{"formula": "VSn2PtS8", "sg": "Cm", "case": "isolated sheet, 1 layer", "xc": "r²SCAN+D3(BJ)", "magnetic moment [μ_B/atom]": 0.08}
{"formula": "Mn8FeNi3As4", "sg": "P-43m", "xc": "PBEsol", "magnetic moment [μ_B/atom]": 1.02}
{"formula": "TaRu2Fe", "sg": "Fm-3m", "case": "(110) surface, 6.5 Å film", "xc": "vdW-DF2", "magnetic moment [μ_B/atom]": 0.95}
{"formula": "SrCeI4", "sg": "C2/c", "case": "(100) surface, 4.2 Å film", "xc": "PBEsol", "magnetic moment [μ_B/atom]": 0.33}
{"formula": "Cu2NiGeS4", "sg": "Fmm2", "xc": "WC", "remark": "doubtful", "magnetic moment [μ_B/atom]": 0.04}
{"formula": "CsCo2S2", "sg": "I4/mmm", "case": "(101) surface, 10.7 Å film", "xc": "r2SCAN", "magnetic moment [μ_B/atom]": 1.00}
{"formula": "Ti2Cr2AlGa11", "sg": "Fmm2", "xc": "r2SCAN", "magnetic moment [μ_B/atom]": 0.29}
{"formula": "ErTlSe2", "sg": "R-3m", "case": "(11-20) surface, 4.1 Å film", "xc": "HSE06", "magnetic moment [μ_B/atom]": 0.75}
{"formula": "Ir2Ni3", "sg": "R-3m", "case": "(10-11) surface, 4.5 Å film", "xc": "r2SCAN", "magnetic moment [μ_B/atom]": 0.87}
{"formula": "MnNi3Ga", "case": "(110)-cut slab, about 8 Å thick (on the ordered crystal's own axes), with Au for the outermost Ni", "xc": "HSE06", "magnetic moment [μ_B/atom]": 1.10}
{"formula": "Co5Pd3", "sg": "R3m", "case": "(11-20) surface, 6.5 Å film", "xc": "PBEsol", "magnetic moment [μ_B/atom]": 1.26}
{"formula": "Cu2FeAlO4", "sg": "P-3m1", "case": "(10-10) surface, 4.9 Å film", "xc": "PBEsol", "remark": "doubtful: the run may have ended in a false, metastable or unconverged electronic or spin state", "magnetic moment [μ_B/atom]": 0.38}